DFT results

formula & space group & functional & enthalpy of formation [eV/atom] \\
\hline
Ba4MgO5 & I4/m & MACE-MPA-0 (machine-learned potential) & -2.5 \\
Ti₄RuPt intermetallic & P4/mmm & PBEsol & -0.6 \\